Simulation summary

Calculations on the reaction Ru(CH2CHCHCH2)(PhEt)* → Ru(CH2CHCHCH)(PhEt)* + H* on Ru(10-15) precovered with 5.9 NH per nm² (1.69 nm² cell, PhEt: ethylbenzene) with harmonic transition-state theory on RPBE//rev-vdW-DF2 (remark: the layer rearranges into a higher form than its reference, and a lower one may exist; the search may have missed a lower arrangement of the layer; may be too fast, as any rise to the separated fragments isn't counted; the reactant is unbound in this method, so this means little) yield a log10 of the rate constant of the forward reaction in s⁻¹ at 200 °C of 5.2, a log10 of the rate constant of the forward reaction in s⁻¹ at 300 °C of 6.6 and a log10 of the rate constant of the forward reaction in s⁻¹ at 400 °C of 7.5.

With harmonic transition-state theory on RPBE//rev-vdW-DF2, we obtain for the reaction Al(Me-amd)I* → AlI* + Me-amd* on Al-terminated NiAl(100) (Me-amd: N,N'-dimethylacetamidinate) a log10 of the rate constant of the forward reaction in s⁻¹ at 200 °C of 8.9, a log10 of the rate constant of the forward reaction in s⁻¹ at 300 °C of 9.8 and a log10 of the rate constant of the forward reaction in s⁻¹ at 400 °C of 10.4.

With HSE06-D3(BJ)//r2SCAN+rVV10, we obtain for the ligand transfer F* + SiHCl(CH3)2 → Cl* + SiHF(CH3)2, which hands Cl to a top Pb atom (originally bonded to 7 F) on β-PbF2(111) (1.35 nm² cell) (remark: not checked against measurements) an energy of adsorption before the reaction step (negative if bound) of -0.55 eV.

Calculations on MoCl5 adsorbed on chlorinated monoclinic HfO2(-111), with 2.3 terminal Cl and 6.9 bridging Cl per nm² (coverage 0.76 per nm², intact) with r2SCAN+rVV10 (remark: not checked against measurements) yield a ΔE$_{ads}$ (negative means binding) of -0.58 eV.

With r2SCAN-D4/SMD//B3LYP-D4, we obtain for the Zr–O scission reaction between HCl and a water-solvated zirconium silicate cluster (ZrF$_3$-OSi(OH)$_3$) (reactants plus 3 explicit H2O, preformed etchant complex conc. 1 M, incoming group attaches to the metal first) (remark: this method missed its lab check; the metal has fewer neighbors than in many solids, so may react far more easily than its film; the metal may hold too few waters; ωB97M-V's barriers on metals are below measured ones; forms with a further bridge, which can be much lower, were left out) an activation free energy at 25 °C (largest rise from the reactants or any earlier minimum) of 40.9 kJ/mol and a log10 of the Eyring rate constant per bond (s⁻¹) at 25 °C and 1 M preassociated etchant of 5.6.

With HSE06, we obtain for H in an interstitial position in amorphous In-Ga-Sn-Zn oxide (In:Ga:Sn:Zn = 2:1:1:2) (average over sites) (remark: a learned potential made the glass; not checked against measurements; some of its traps are shallow in r2SCAN, and may ionise in a larger cell) an energy of a hydroxyl with two nearby trapped electrons relative to the hydride in charge state -1 of -0.54 eV.

With HSE06 on r2SCAN geometries, we obtain for a Zn atom (neighbours O at 1.97, 1.98, 2.01 and 2.02 Å; nearest metal Zn at 2.89 Å; 5.1 Å from the defect) at an O vacancy with one H 2.2 Å away (charge 0; as H on metal; the missing O was bonded to 2 Ga and 1 Zn; the metals nearest to the vacant site are Ga at 1.9 Å, Zn at 2.5 Å, Ga at 2.7 Å, Zn at 3.1 Å and Zn at 3.2 Å) in amorphous mixed oxide of indium, gallium and zinc in the atomic proportions 1:1:2 (remark: a learned potential made the glass; this form is never the stable one in HSE06) a l = 0 component of the spin population in the atom's PAW augmentation sphere of 0.004 electrons, a p spin population ρ$_p$ inside the atom's PAW sphere of 0.003 electrons and an on-site d spin population (PAW sphere) of 0.001 electrons.

With RPBE//r2SCAN+rVV10, we obtain for the etch step *PH2 + *PH → *P + PH3(g) (PH3 forming from PH2 and a neighbouring PH; once the site has reacted with 3 HCl) on clean GaP(110) (A$_{cell}$ = 1.25 nm²) (remark: not checked against measurements; the initial surface may have a lower form; the product's form varies between like surfaces) a ΔE$_r$ (final state: separated products) of 1.11 eV and a reaction energy to the adsorbed products, before desorption of 1.07 eV.

With r2SCAN+rVV10, we obtain for the reaction Ge-Ge + H2 → Ge-H + H-Ge of one molecule with one Ge-Ge bond in amorphous-phase GeSe (one typical site, d(Ge–Ge) = 2.55 Å, attacked Ge bound to 2 Se + 2 Ge, leaving Ge to 3 Se + 1 Ge, ∠(attacked–leaving–neighbor) = 105°, 115°, 132°) (remark: this method missed its lab check on reaction energies; a learned potential made the glass; includes a lasting rearrangement of the glass) a reaction energy relative to the gas-phase molecule and the pristine glass (negative = exothermic) of 0.49 eV.

Calculations on [Sc(C$_3$H$_2$O$_4$)$_2$(H$_2$O)$_2$]⁻(aq) (octahedral, singlet, ligand bound by 4 carboxyl O; ligand, in any protonation state: malonate) with B3LYP-D4/C-PCM with no outer waters yield an O–H distance for the bond involving the most positive hydrogen atom of 0.971 Å, a zero-point vibrational energy of 409.8 kJ/mol and a ligancy of Sc of 6.

Calculations on an aluminum dopant on a silicon site complexed with a phosphorus dopant on a silicon site (AlSi–PSi) in sinoite (Si$_2$N$_2$O) (charge -1, spin 1/2, about C1 symmetry, nucleus: P with 1 O at 1.61 Å and 3 N at 1.71 to 1.89 Å, part of the defect and with the most spin) with HSE06 (remark: this charge is never the stable one; the isotropic part lacks core polarization) yield a smallest-magnitude principal value of the ³¹P hyperfine tensor of 2695 MHz, an intermediate-magnitude principal value of the ³¹P hyperfine tensor of 2740 MHz and a ³¹P A-tensor principal component of greatest magnitude of 3072 MHz.

Calculations on GaCl3 adsorbed on bare monoclinic ZrO2(-111) (coverage 0.75 per nm², intact) with r2SCAN+rVV10 yield a net atoms-in-molecules (Bader) charge on the adsorbate of -0.12 e and a vacuum level shift ΔE$_{vac}$ due to adsorption of 0.64 eV.

With RPBE//rev-vdW-DF2, we obtain for the reaction MoCp(CO)2(NO)* → MoCp(CO)2* + NO* on Mo(321) precovered with 10.8 NH per nm² (1.67 nm² cell) (remark: the barrier may be far too high, as the path may not begin at the reactant's lowest pose; only an estimate, as no saddle converged) a transition-state energy relative to the gas-phase reactant of 2.43 eV.

With r2SCAN ΔSCF on HSE06 geometries, we obtain for a Hf atom (bonded to 5 O at 1.91 to 2.17 Å; 2.5 Å from the defect's centre; at the SiO2/HfO2 interface nearest the channel's upper face) at an O vacancy (charge 0; 0.9 Å into the amorphous SiO2 from the SiO2/HfO2 interface nearest the channel's upper face) in a stack of HfO2/SiO2 on Si(001) (remark: atoms' shifts narrowly missed their lab check; one small model of the interface; includes a wider rearrangement of the stack; its carriers may lie in a trap of the stack's own; atoms move off their sites; a lower structure may be missing; without the defect, a final state kept from drawing electrons into an empty level; a final state kept from drawing electrons into an empty level; the frozen core made Hf's shifts 21% too large in test molecules) a XPS binding-energy shift of Hf 4f from the same atom's defect-free value of 0.18 eV.

With LAK on r2SCAN geometries, we obtain for an H atom (neighbours Ga at 1.61 Å (which has 3 O), Zn at 1.67 Å (3 O); nearest O at 2.42 and 2.56 Å) at an O vacancy holding one H (charge +1; as H on metal; the missing O was bonded to 2 Ga and 1 Zn; nearest metals Ga at 1.5 Å, Ga at 2.1 Å, Zn at 2.3 Å, Ga at 3.3 Å and Ga at 3.4 Å) in amorphous Ga-Zn oxide (Ga:Zn = 1:1) (remark: such values missed their lab check, which had only other elements; a learned potential made the glass) a NQCC C_Q for ²H of 0.080 MHz and an electric-field-gradient (EFG) asymmetry η of 0.46.

Calculations on nitrogen in an interstitial position (N$_{\mathrm{i}}$) in 3C-SiC (F$\bar{4}$3m) (charge state +1, 2 unpaired electrons, free-carrier scattering neglected, defect concentration 1 × 10²⁰ cm⁻³) with r2SCAN + T-matrix and Boltzmann transport (remark: this method missed its lab check on dopants that give free carriers; the defect's scattering is probably a little low; leaves out scattering by the defect's spin or reorientation) yield a mean phonon relaxation rate due to defect scattering at 2 THz of 0.21 ns⁻¹, a mean phonon relaxation rate due to defect scattering at 3 THz of 1.3 ns⁻¹, a mean phonon relaxation rate due to defect scattering at 4 THz of 5.9 ns⁻¹, a mean phonon relaxation rate due to defect scattering at 6 THz of 90 ns⁻¹, a mean phonon relaxation rate due to defect scattering at 8 THz of 130 ns⁻¹ and a mean phonon relaxation rate due to defect scattering at 12 THz of 65 ns⁻¹.

With r2SCAN ΔSCF on r2SCAN+rVV10 geometries, we obtain for a C atom (in a molecule with no bond to the surface; bonded to H, C and N; C-C 1.37 Å, C-N 1.37 Å) of intact adsorbed imidazole on Si(100)(2×1) with 0.5 ML OH and 0.5 ML H paired on each dimer, with OH confined to one side of the row (coverage = 0.85/nm2) (remark: not checked against measurements; the surface is metastable, as it has a lower form) a core-level C 1s binding-energy shift (relative to C bonded to H, C and N in gaseous imidazole, 1.37 and 1.37 Å from its heavy neighbours) of -0.27 eV, an initial-state part of the C 1s shift (relative to C bonded to H, C and N in gaseous imidazole, 1.37 and 1.37 Å from its heavy neighbours) of 1.02 eV and a final-state (screening) part of the C 1s shift (relative to C bonded to H, C and N in gaseous imidazole, 1.37 and 1.37 Å from its heavy neighbours) of -1.29 eV.

Calculations on the reaction 1/2 F2(g) → F(surface) on initially bare cubic TaN(100), after adsorbing 20.8 F per nm² (0.77 nm² cell) with r2SCAN+rVV10 (remark: not checked against measurements; a rebuilt layer, which a real surface needn't reach; r2SCAN+rVV10's magnetism here may be an artefact; the slab may be too thin; the starting surface has a lower form) yield a mean energy change of the reaction on going from zero to this coverage of -4.64 eV and a mean ΔE$_{rxn}$ from 15.6 nm⁻² up to this coverage of -4.53 eV.

With HISS, we obtain for C on Si's site near the interface of nitrided SiO2 on the polar faces of 4H-SiC (0.9 Å into the amorphous SiO2 from interface 2, the C face, (000-1), of 4H-SiC against nitrided SiO2, at a site bonded to 1 C + 3 O) (remark: one site in one model; includes a wider rearrangement of the stack; not converged with the cell's size; the same calculation in HSE06 missed its lab check) a (+2/0) charge transition level above the VBM of 4H-SiC of 0.12 eV.

With r2SCAN on HSE06 geometries, we obtain for a gold dopant on a silicon site (AuSi) in zinc blende Si$_{0.5}$Ge$_{0.5}$ (an ordered alloy, charge 0, spin 1/2, about Cs symmetry, nucleus: Ge with 3 Si at 2.35 to 2.43 Å and 1 Au at 2.47 Å, 3.9 Å from the atom with the most spin) (remark: not the lowest state that a search found; the ground state is unsure; sensitive to the k-mesh) a local spin population from Voronoi analysis of -0.069 electrons.

With ωB97X-D3(BJ), we obtain for the homogeneous gas-phase protolytic reaction between TaH(CH$_3$)$_3$Cl and H$_2$ producing TaH$_2$(CH$_3$)$_3$ and HCl a S(products) − S(reactants) at 298 K and 1 bar of 40.9 J/(mol K) and a ΣZPE(products) − ΣZPE(reactants) of -0.6 kJ/mol.

Calculations on a reaction intermediate of IrCl3 + AlI3 → IrCl2I + AlClI2 (ligand exchange, gas phase) (triplet, both the breaking and the forming bonds present) with ωB97X-D3(BJ) yield an Ir-Cl bond length (bond that breaks during the reaction) of 2.48 Å, a Mayer bond order (MBO) of the Ir–Cl bond cleaved during the reaction of 0.36, an Al-I bond length (bond that breaks during the reaction) of 2.56 Å, a Mayer bond order (MBO) of the Al–I bond cleaved during the reaction of 0.86, an iridium–iodine distance for the bond that the reaction forms of 2.66 Å and a Mayer bond order of the Ir–I bond formed in the reaction of 0.57.

With G0W0@ωB97X-D3(BJ)//ωB97X-D3(BJ), we obtain for gaseous MoO2Cl2(OMe2) (name: dichloro(dimethyl ether)dioxomolybdenum) (remark: not checked against measurements) a binding energy of occupied level 13, counted from the highest, with levels of like energy grouped of 14.7 eV, a binding energy of occupied level 14, counted from the highest, with levels of like energy grouped of 15.0 eV, a binding energy of occupied level 15, counted from the highest, with levels of like energy grouped of 17.2 eV, a binding energy of occupied level 16, counted from the highest, with levels of like energy grouped of 17.3 eV, a binding energy of occupied level 17, counted from the highest, with levels of like energy grouped of 17.6 eV and a binding energy of occupied level 18, counted from the highest, with levels of like energy grouped of 22.3 eV.

With HSE06, we obtain for a silicon-on-hafnium antisite defect complexed with an oxygen vacancy defect (SiHf–VO) in hafnon (HfSiO$_4$) (charge -1, spin 1/2, about C1 symmetry, nucleus: O with 2 Si at 1.65 to 1.75 Å and 1 Hf at 2.35 Å, 1.75 Å from the atom with the most spin) a ¹⁷O A-tensor eigenvalue of smallest magnitude of -68.5 MHz, an intermediate-magnitude principal value of the ¹⁷O hyperfine tensor of -68.8 MHz, a ¹⁷O HFC principal value A$_{ii}$ (greatest in magnitude) of -92.4 MHz and a core correction A$_{1c}$ to the ¹⁷O Fermi-contact hyperfine coupling of 4.97 MHz.